Simulation summary

| crystal | case | theory | remark | result |
|---|---|---|---|---|
| pyrrole adsorbed on bare Ge(100), with buckled dimers (p(2×2)) | coverage 0.78 per nm², intact | r2SCAN+rVV10 | - | E_def,surf 0.15 eV; E_def(adsorbate) 0.14 eV; E_int between the deformed adsorbate and surface -1.37 eV; adsorption energy contribution from nonlocal vdW correlation -0.33 eV |
| supported Cu_3 cluster on bare RuAl(110) | unreacted with the surface | PBEsol | the same calculation in r2SCAN+rVV10 missed its lab check | energy of the heaped or upright form less the flat-lying form 1.36 eV |
| a-InGaZnO4 (low density, 5.24 g/cc) | O atom (bonded to 2 Ga and 1 Zn; 2.85 Å from the defect) at an O vacancy holding one H (charge -1; as H on metal; the missing O was bonded to 2 Ga and 1 Zn; nearest metals Ga at 2.0 Å, Ga at 2.2 Å, In at 2.6 Å, Zn at 2.6 Å and Ga at 3.3 Å) | r2SCAN | such values missed their lab check; a learned potential made the glass; it may ionize in a larger cell; metals trap two of the electrons, and in HSE06 such forms are almost never as stable as charge +1 | ¹⁷O quadrupole coupling C_Q (eQV_zz/h) -4.79 MHz; electric-field-gradient (EFG) asymmetry η 0.76 |
| gas-phase reaction Zn(CH3)2 + HI → Zn(CH3)I + CH4 | - | CCSD(T)//ωB97X-D3(BJ) | the same calculation in ωB97M-V missed its lab check on activation energies; its basis overbinds saddles with such heavy atoms, so the barrier is probably too low | enthalpy of activation at 298 K (singlet pathway, from separated reactants) 28.0 kJ/mol |
| gaseous AlOCl | name: chlorooxoaluminium | ωB97M-V//ωB97X-D3(BJ) | - | O 2p character of the vertically ionized orbital 87 %; Al 3p character of the vertically ionized orbital 9 %; RMS radius of the orbital vacated by vertical ionization 1.1 Å |
| the gas-phase dissociative ionization e⁻ + TaF5(C2H4) → TaF4(C2H4)⁺ + F + 2 e⁻ | - | PBE0-D3(BJ)//ωB97X-D3(BJ) | not checked against measurements | thermodynamic threshold energy at 0 K 12.80 eV |
| Ga vacancy near the interface of Al2O3 on GaN(0001) | 6.1 Å into the GaN from interface 1, the Ga face, (0001), of GaN against Al2O3, at a site bonded to 4 N | HISS | one site in one model; a metastable level in HSE06; the defect moves or rebonds away from this site; the same calculation in HSE06 missed its lab check | ε(+3/+2) − E_VBM, GaN 1.50 eV |
| bare W(110) surface | reaction [C5H14NSi]* + Mo(MeCp)(CO)2(NO) → MeCp* + [C5H14NSi]Mo(CO)2(NO)* (Mo(MeCp)(CO)2(NO) = dicarbonyl(methylcyclopentadienyl)(nitrosyl)molybdenum) at a full inhibitor layer of (dimethylamino)trimethylsilane (bound by SiMe3(NMe2) → SiC5H14N* + ½ H2; 2.0 per nm²), 1.48 nm² cell | optB88-vdW//r2SCAN+rVV10 | not checked against measurements; from a constrained structure, not a true saddle | TS energy relative to separated reactants 2.79 eV; ΔE‡ (from the adsorbed state) 3.56 eV |
| F_i in a-Ga-Zn-O (Ga:Zn = 1:2) | at a site where it rests at charge -1 as a fluoride ion, with F bonded to Zn at 1.99 Å, Ga at 2.01 Å, Zn at 2.12 Å, Fermi level at the conduction band minimum, against ½F2 | HSE06 | a learned potential made the glass; not checked against measurements; one site in one model | energy required to form the defect in charge state -1 -3.29 eV |
| gas-phase dissociative electron attachment e⁻ + SiCl2(SMe) → SiCl2⁻ + SMe | - | B2GP-PLYP-D3(BJ)//ωB97X-D3(BJ) | not checked against measurements | thermodynamic threshold energy at 0 K 0.79 eV |
| α-Al2O3 | H in an interstitial position, net spin 1 μB at charge 0 and 0 μB at charge -1 | HISS | one charge is never the lowest (negative U); this method missed its lab check | (0/-) defect level above the top of the valence band 5.57 eV; (0/-) defect level below the bottom of the conduction band 3.88 eV |
| grain boundary diffusion of Re along the Σ5 (210)[001] symmetric tilt grain boundary in fcc Ir | - | RPBE | the same calculation in r2SCAN missed its lab check | E(substitutional Re) − E(most stable Re state there) 0.00 eV; ΔE(Re_Ir–V_Ir) vs. the lowest-energy Re configuration there 1.10 eV; energy of the Re interstitial/interstitialcy relative to the lowest-energy Re configuration there 1.70 eV |
| tetragonal (P42/nmc) ZrO2 | clamped to the polar phase's (001) plane at -1% biaxial strain, in its own lowest orientation | r2SCAN+rVV10 | this method missed its lab check | relative energy with respect to the ferroelectric Pca2_1 film 26.1 meV per formula unit |
| c-Si | Al in an interstitial position, charge +2, spin 1/2, about Td symmetry, nucleus: Si with 4 Si at 2.35 to 2.36 Å, 8.18 Å from the atom with the most spin, mean of 12 alike | r2SCAN on HSE06 geometries | the isotropic part lacks core polarization | A_iso(²⁹Si) -2.37 MHz; ²⁹Si dipolar hyperfine coupling T (A∥ = a_iso + 2T) -0.16 MHz |
| In-Ga-Zn oxide (amorphous, 5:1:6 metal atomic ratio) | O atom (of a hydroxyl; neighbours Zn at 2.05 Å (which has 4 O), In at 2.10 Å (6 O), In at 2.54 Å (6 O); H at 0.971 Å; 0.97 Å from the defect) at interstitial H (charge +1; as a hydroxyl; nearest metals Zn at 2.2 Å, Zn at 2.5 Å, In at 2.6 Å, In at 2.7 Å and Ga at 2.9 Å) | r2SCAN ΔSCF | a learned potential made the glass; without the cell's charged background, about 0.2 eV higher per unit of positive charge | O 1s BE shift vs. mean O BE of the defect-free film 1.83 eV |
| low quartz (SiO2) | B–F complex (B_Si–F_O), charge -1, spin 1/2, about C1 symmetry, nucleus: Si with 3 O at 1.65 Å, with the most spin | PBEsol on HSE06 geometries | this charge is never the stable one | atomic spin population (Voronoi partitioning) 0.599 electrons |